Calculated properties

a single Fe adatom on bare GaAs(110), unreacted with the surface / r2SCAN+rVV10 (remark: this method missed its lab check) / energy gain on adsorption of an isolated atom, E(slab) + E(free atom) − E(adatom/slab): 2.80 eV
one Pd atom adsorbed on θ-TaN(0001) with NH occupying every site of the next N layer, unreacted with the surface / RPBE (remark: the same calculation in r2SCAN+rVV10 missed its lab check; an idealized termination) / energy gain on adsorption of an isolated atom, E(slab) + E(free atom) − E(adatom/slab): 0.34 eV
single Zn adatom on α-cristobalite SiO2(101) with 2.4 OSiMe3 and 2.4 OH per nm², unreacted with the surface / PBEsol (remark: the same calculation in r2SCAN+rVV10 missed its lab check; an atom lies within the surface) / energy gain on adsorption of an isolated atom, E(slab) + E(free atom) − E(adatom/slab): 0.07 eV